Simulation summary

amorphous InGaZnO4 with a low mass density of 5.24 g cm⁻³, Ga atom (bonded to 4 O; 2.60 Å from the defect) at interstitial H (charge -1; as a hydroxyl; nearest metals Zn at 2.4 Å, Ga at 2.6 Å, In at 2.6 Å, In at 2.7 Å and Ga at 2.9 Å) / LAK on r²SCAN geometries (remark: such values missed their lab check; a learned potential made the glass; metals trap two of the electrons, and in HSE06 such forms are almost never as stable as charge +1; the sign means little, as η is near 1) / quadrupole coupling C_Q of ⁷¹Ga 11.0 MHz